Ni1 Pd1 (Pmmn, orthorhombic), spins alternating (010) planes by revPBE => largest atomic spin magnetic moment 0.484 μB
Al1 As3 Ga1 In1 (Cm, monoclinic) by r2SCAN meta-GGA => me* 0.07 m0
Cl1 K1 O4 (F-43m, cubic), at 1.5 GPa by GGA-PBE => cell parameter a 7.427 angstrom, density 2.246 g/cm3, avg. NN distance rNN 1.737 angstrom, shortest Cl nearest-neighbour distance 1.463 angstrom, d_max from Cl to its first coordination shell 1.463 angstrom, volumetric change -7.811 % [expt.: Cl1 K1 O4 (cubic, F-43m) at ambient pressure: a = 7.47 Å (high-temperature phase above 299.5 C), density 2.177 g/cm³ (613 K, X-ray density, X-ray powder diffraction)]
Hf1 Se2 Sn1 Te2, free-standing 2D crystal by GGA-PBE => cell parameter a 3.869 angstrom, lattice parameter b 7.042 angstrom, avg. NN distance rNN 2.757 angstrom, thickness d from the bottommost to the topmost atom 3.422 angstrom
N2 Si1 Zn1 (R3m, rhombohedral) by GGA-PBE => minimum optical phonon frequency ω_min at the Γ point (imaginary modes negative) 165.6 cm⁻¹
Al1 As2 Cu1 Zn1 (Pmmm, orthorhombic) by GGA-PBE => cell parameter a 3.706 angstrom, lattice parameter b 3.827 angstrom, length of lattice vector c 7.102 angstrom, density 5.041 g/cm3, avg. NN distance rNN 2.566 angstrom
wolframite NiWO4, spins ferromagnetic by BLYP => net magnetic moment μ 0.33 μ_B/atom
GeHfO4 (Cmmm) by revPBE => minimum optical phonon frequency ω_min at the Γ point (imaginary modes negative) 123.5 cm⁻¹
As1 Au1 Br1 Sb1 (P3m1, trigonal), at 2 GPa by rSCAN => N(E) within ~0.4 eV of EF 0.430 states/eV per atom
Fe2 Ni3 Ru3 (Pmmm, orthorhombic), -1.2% uniaxial strain along [010] by GGA-PBE => N(E) within ~0.2 eV of EF 1.080 states/eV per atom, DOS spin polarization near EF 1.53 %, largest atomic spin magnetic moment 2.378 μB
NiAs-type FeTe by HSE06 hybrid DFT (remark: doubtful) => theoretical electronic band gap 0.00 eV
Hf1 N5 Nb2 Ti2 (R3m, rhombohedral), -1% uniaxial strain along [0001] by MACE-MPA-0 (machine-learned potential) => volume 10.5 A^3/atom
wurtzite InAs (P63mc, hexagonal) by GGA-PBEsol => bulk modulus B0 55 GPa [expt.: InAs (zincblende, F-43m): bulk modulus 57.9 GPa]
Ge3 Mo2 Si1 (Pm, monoclinic), +3% biaxial strain in the (001) plane by r2SCAN meta-GGA => N(E) within ~0.4 eV of EF 0.118 states/eV per atom, strain energy Es 28.93 meV/atom, mean in-plane stress (negative in compression) 9.705 GPa
Co2 Cs3 F9 Fe1 (P63/mmc, hexagonal) by r2SCAN meta-GGA => largest atomic spin magnetic moment 3.750 μB
Hg1 Se1 Te1 Zn1 (R3m, rhombohedral), +2.4% biaxial strain in the (0001) plane by GGA-PBE => strain energy Es 8.415 meV/atom, mean in-plane stress (negative in compression) 1.812 GPa